Simulation summary

Ga8Ge in Fmmm was studied in r2SCAN, where its formation energy equals 0.14 eV atom⁻¹.

Within r2SCAN, Sr2AuZn4Ge3 in P-4m2 is found to have a formation energy of -0.45 eV atom⁻¹.